Simulation summary

compound; system; functional; remark; isotropic ⁶⁷Zn hyperfine coupling constant [MHz]; principal ⁶⁷Zn hyperfine coupling constant of smallest magnitude [MHz]; principal value of A(⁶⁷Zn) with the second-largest magnitude [MHz]; ⁶⁷Zn hyperfine principal value (largest in magnitude) [MHz]
amorphous InGaZnO4 (cooled at 270 K/ps); "Zn atom (neighbours O at 1.91, 1.95 and 1.96 Å; H at 1.71 Å; nearest metal Zn at 2.81 Å; 1.71 Å from the defect) at interstitial H (charge 0; as H on metal; nearest metals Zn at 1.7 Å, Zn at 1.9 Å, In at 2.7 Å, Ga at 2.9 Å and Ga at 3.1 Å)"; r²SCAN; "a learned potential made the glass; the structure isn't a minimum in HSE06; the isotropic part lacks core polarization; this form is never the stable one in HSE06"; 1.1; -5.5; -12.2; 21.0